DFT (r2SCAN) predicts that one hydrogen atom at an oxygen vacancy site in amorphous InGaZnO₄ with a low density of 5.24 g/cm³ (+1 charge state, H–Zn and H–In bond lengths 1.81 and 1.97 Å, shortest H···O distance 2.79 Å) (remark: a learned potential made the glass; this method's wavenumbers just missed their lab check) has a highest harmonic wavenumber of H of 1188 cm-1 and a Bader charge of H of -0.45 e.
transition-state theory on ωB97M-V//r2SCAN+rVV10 predicts that the reaction O-H* + RuCpEt(CO)2 → O-Ru(C5H5)(CO)2* + C2H6 (RuCpEt(CO)2 = dicarbonyl(cyclopentadienyl)(ethyl)ruthenium) on methylated amorphous SiO2 (a model of SiOCH), with 2.8 Si-CH3 and 1.4 OH per nm² (1.45 nm² cell, gas at 10 Pa) (remark: r2SCAN+rVV10 missed its lab check on sticking probabilities; a lower path may exist; one patch of a glass that a learned potential made; the slab may have a lower form; with estimated vibrations) has a log10 of the rate constant of the reaction from the adsorbed state in s⁻¹ (250 °C) of -0.7.
DFT-PBEsol predicts that O at the Σ17 (530)[001] symmetric tilt boundary in bcc Mo (1 solute atom per 0.87 nm²) (remark: only its sign in r2SCAN was checked against measurements) has a Rice-Wang change in the work of separation per solute atom (negative if embrittling) (solute at its most stable site on either fracture surface) of -2.23 eV.
r2SCAN on HSE06 geometries gives the C–vacancy pair (CSi–VSi) in Si-I (charge -1, spin 1/2, about Cs symmetry, nucleus: Si with 4 Si at 2.36 Å, 3.8 Å from the atom with the most spin) a net spin on the atom (in its Voronoi cell) of 0.036 electrons.
optB88-vdW on rev-vdW-DF2 geometries predicts that an ordered monolayer of the thiol C10H5F17S (R-SH → RS* + ½ H2, R = 1H,1H,2H,2H-perfluorodecyl) on bare Au(111) surface (molecular coverage 2.29 nm⁻², 1 per periodic cell) (remark: this kind of calculation missed its lab check; without the metal adatoms that real thiolates bind; such changes were mostly too negative; noisy by about 0.05 eV; without the herringbone reconstruction) has a change in work function on coating of -0.19 eV.
r2SCAN ΔSCF on r2SCAN+rVV10 geometries gives a Cl atom (bonded to Al, and to Ir of the surface) of intact adsorbed AlMe2Cl on clean Ir(111) surface (adsorbate coverage of 0.98 per nm²) (remark: its lab check passed, but had no case like this; partly dissociated, with a bond stretched by over 18%) a core-level Cl 2p3/2 binding energy (from the Fermi level, calibrated to one measured line) of 198.47 eV.
transition-state theory on rev-vdW-DF2//r2SCAN+rVV10 gives the reaction [CH3O3S]* + HfCp(NMe2)3 → NMe2* + [CH3O3S]Hf(C5H5)(NMe2)2* (HfCp(NMe2)3 = (cyclopentadienyl)tris(dimethylamido)hafnium) at a full inhibitor layer of methanesulfonic acid (bound by MeSO3H + OH* → CH3SO3* + H2O; 4.2 per nm²), less one molecule per cell, on amorphous HfO₂ with 6.7 OH/nm² (1.19 nm² surface unit cell, gas-phase pressure of 10 Pa) (remark: not checked against measurements; from a constrained structure, not a true saddle; one patch of a glass that a learned potential made; the reference layer relaxed to a lower form; with estimated vibrations) a log10 of the rate constant of the reaction from the adsorbed state in s⁻¹ (250 °C) of -9.3.
LAK on r2SCAN geometries predicts that an O atom (bonded to 1 In, 1 Ga and 1 Zn; 2.75 Å from the defect) at interstitial H (charge +1; as a hydroxyl; nearest metals In at 2.6 Å, Ga at 2.6 Å, In at 2.7 Å, Ga at 2.8 Å and In at 2.8 Å) in amorphous In-Ga-Zn oxide (In:Ga:Zn = 2:1:1) (remark: such values missed their lab check; a learned potential made the glass) has a quadrupole coupling C_Q of ¹⁷O of 4.95 MHz.
optB88-vdW//rev-vdW-DF2 predicts that CCHCHCCHC on Ru(0001) (remark: the same calculation in rev-vdW-DF2 missed its lab check) has a formation energy (against CH4(g) and H2(g)) of 5.50 eV.
r2SCAN+rVV10 predicts that one Ar atom in porous organosilicate glass (SiCOH) with a CH3:Si ratio of 2:3 (Si₂₇C₁₈O₄₅H₅₄ model) (TS geometry at one supercell's bottleneck, centred 2.52 Å from the nearest atom of the empty host, with a closest Ar–H contact of 2.83 Å) (remark: the glass is a bond-switching model) has a Bader charge of Ar of 0.00 e, a largest displacement of an atom of the glass of 0.32 Å and a strain energy of the glass of 0.02 eV.
DFT (r2SCAN) predicts that vanadium at an interstitial site in CoSi₂ in Fm3̄m has a relaxation volume (192-site supercell) of 8.8 Å³, a distance from the defect atom to the nearest Si atom of 2.44 Å and a Bader charge of the V defect atom of 0.97 e.
rev-vdW-DF2 predicts that the band of the O-H stretch of OH bonded to two Zr (6 modes per cell) on (1̄11) facet of monoclinic ZrO₂ hydroxylated to 4.5 bridging OH sites per nm² (cell area 1.3 nm²) (remark: such values missed their lab check in r2SCAN+rVV10) has a harmonic wavenumber (intensity-weighted mean) of 3636 cm-1.
rev-vdW-DF2 on r2SCAN+rVV10 geometries gives one Pt atom on free-standing graphene with a four-atom hole (one C and its three neighbours) whose 6 rim atoms each carry one H (remark: not checked against measurements; an electronic state is unsure; leaving the opening costs more) a barrier to pass through the sheet from where it lands of 0.84 eV.